DFT results

compound	functional	bulk modulus K [GPa]
A15 Nb3Rh	DFT-r2SCAN	215